First-principles data

DFT (r2SCAN) gives AuBa₂As [Cmcm, #63] a formation energy per atom of -0.99 eV atom⁻¹.
r²SCAN+rVV10 gives Cs₃HSe₂O₈ phase III a formation energy per atom of -1.44 eV atom⁻¹.
DFT (PBE) gives Nb₄N₅ [I4/m, #87] a formation energy per atom of -1.05 eV atom⁻¹.
r²SCAN+U gives Mn3Br5 [P21/m] a formation energy per atom of -1.11 eV atom⁻¹.
DFT (r2SCAN) gives CuAg₃F₆ [I4/m, #87] a formation energy per atom of -1.43 eV atom⁻¹.
DFT (PBE) gives Co₂Th₃Si₂ [Immm, #71] a formation energy per atom of -0.56 eV atom⁻¹.
DFT (r2SCAN) predicts that ScSr₂F₇ [P2₁/c, #14] has a formation energy per atom of -4.28 eV atom⁻¹.
DFT (r2SCAN) gives CoIr₂Ge [I4/mmm, #139] a formation energy per atom of -0.05 eV atom⁻¹.